Rb2La2Ta2O9 (P4/mmm, #123) by r²SCAN => shear modulus 36 GPa, Young's modulus 93 GPa
ReMnCo2 (Cmcm, #63) by r²SCAN => shear modulus 115 GPa, Young's modulus 293 GPa
Co2SiO4 (Fd-3m) by r²SCAN+U => shear modulus 90 GPa, Young's modulus 236 GPa; vs observed: Co2SiO4 (olivine, Pnma): shear modulus 62 GPa (single crystal, 298 K, isotropic average)
Mg2TiVRh4 (Fd-3m, #227) by PBEsol => shear modulus 58 GPa, Young's modulus 157 GPa
Ni8Zn3Si13 (R-3, #148) by r²SCAN => shear modulus 57 GPa, Young's modulus 154 GPa
Ca2LaAgAsBr5 (P-3m1, #164) by r²SCAN+rVV10 => shear modulus 11 GPa, Young's modulus 29 GPa
half-Heusler TiPtSn (F-43m) by r²SCAN+rVV10 => shear modulus 64 GPa, Young's modulus 169 GPa
MgTa5N6 (P6_3/mmc, #194) by r²SCAN => shear modulus 222 GPa, Young's modulus 539 GPa
Zn4GaAl5S12 (P1) by r²SCAN => shear modulus 25 GPa, Young's modulus 63 GPa
Hf3Mo2Si4 (P2_12_12_1, #19) by r²SCAN => shear modulus 101 GPa, Young's modulus 255 GPa
Lu3Sb5O12 (I-43m) by r²SCAN => shear modulus 48 GPa, Young's modulus 120 GPa
SrTh2N3F (R-3m, #166) by r²SCAN+rVV10 => shear modulus 52 GPa, Young's modulus 137 GPa
BaZn(PO4)F (P1) by r²SCAN => shear modulus 18 GPa, Young's modulus 50 GPa
MgTi3N4 (Pm-3m, #221) by r²SCAN => shear modulus 207 GPa, Young's modulus 495 GPa
Hf2Hg (P6_3/mmc, #194) by r²SCAN => shear modulus 19 GPa, Young's modulus 53 GPa
NaAlCr4Te8 (F-43m, #216) by r²SCAN => shear modulus 17 GPa, Young's modulus 46 GPa